Simulation summary

With HISS, we obtain for a Si dangling bond (backed by two O and one Si) with added Cl near the interface of SiO2 on Si(111) (distance from interface 1 into the amorphous SiO2: 1.4 Å) (remark: one site in one model; shallow levels aren't counted; a lower structure may be missing) a stable charge across the gap of Si of 0.00 e.